## monoclinic HfO$_2$, oxygen–oxygen complex (O$_{\mathrm{i}}$–O$_{\mathrm{i}}$), charge -1, spin 1/2, about C1 symmetry, nucleus: Hf with 7 O at 2.05 to 2.25 Å, 3.02 Å from the atom with the most spin
r²SCAN on HSE06 geometries results
remark: this charge is never the stable one; the isotropic part lacks core polarization
A$_{iso}$(¹⁷⁷Hf): -11.1 MHz
axial part (A∥ − A$_{iso}$)/2 of the ¹⁷⁷Hf hyperfine tensor: -0.38 MHz